Computed values

With r²SCAN+rVV10, we obtain for an O atom (in Cl2MoO2; bonded to Mo, and to 2 Ti of the surface) of reacted MoO2Cl2 (turned into Cl2FMoO2 (with F from the slab, on F and Ti)) on fluorinated anatase TiO2(101), with 5.2 terminal F and 5.2 bridging F per nm² (coverage 0.86 per nm²) (remark: other products may be lower) a bond length O-Mo of 2.04 Å, a shortest bond length O-Ti (to the surface) of 1.94 Å, a longest bond length O-Ti (to the surface) of 2.00 Å and a height above the adsorbate-free surface's top heavy atom of -1.0 Å.